B3LYP-D4/C-PCM with 12 explicit outer waters predicts that the monoanion [Hf(H3SiO4)(OH)4(H2O)]⁻ in water solution (octahedral, singlet, ligand bound by 1 O, protonated at O ×3; ligand, in any protonation state: silicate) has an average distance from hafnium to the oxygen donor atoms of the ligand of 2.096 Å, a mean Hf–OH bond distance of 2.098 Å, a mean Hf–O(H2O) bond length of 2.239 Å, a number of solute–outer water hydrogen bonds with the solute as donor of 7 and a number of solute–outer water hydrogen bonds with the solute as acceptor of 9.
B3LYP-D4/C-PCM with 12 explicit outer waters predicts that the [Hf(HO2)(OH)(H2O)5]²⁺ complex in water (dodecahedral, singlet, ligand bound by 1 O and 1 OH, protonated at coordinated O; ligand, in any protonation state: peroxide) has an average distance from hafnium to the oxygen donor atoms of the ligand of 2.108 Å, a mean bond length from Hf to the ligand's OH of 2.265 Å, a mean Hf–OH bond distance of 2.070 Å, a mean Hf–O(H2O) bond length of 2.248 Å, a number of solute–outer water hydrogen bonds with the solute as donor of 11 and a number of solute–outer water hydrogen bonds with the solute as acceptor of 3.